First-principles data

DFT-HSE06 run on 4H-SiC [P63mc], C on Si's site next to vanadium (V, which isn't a vacancy) on Si's site, 4H polytype, charge -1, spin 1, on the quasi-cubic site of Si and the quasi-cubic site of Si, about C1 symmetry, nucleus: Si with 4 C at 1.85 to 1.90 Å, 3.03 Å from the atom with the most spin (remark: the isotropic part lacks core polarization) finished: eigenvalue of A(²⁹Si) closest to zero = -15.6 MHz, ²⁹Si A-tensor principal component of second-largest magnitude = -16.1 MHz, largest-magnitude principal value of the ²⁹Si hyperfine tensor = -18.3 MHz
DFT-HSE06 run on diamond cubic elemental silicon, Se–Au defect pair (Se_Si–Au_Si), charge 0, spin 1/2, about Cs symmetry, nucleus: Si with 3 Si at 2.32 to 2.33 Å and 1 Au at 2.35 Å, 2.35 Å from the atom with the most spin (remark: sensitive to the k-mesh; the isotropic part lacks core polarization) finished: eigenvalue of A(²⁹Si) closest to zero = 22.0 MHz, ²⁹Si A-tensor principal component of second-largest magnitude = 22.7 MHz, largest-magnitude principal value of the ²⁹Si hyperfine tensor = 24.3 MHz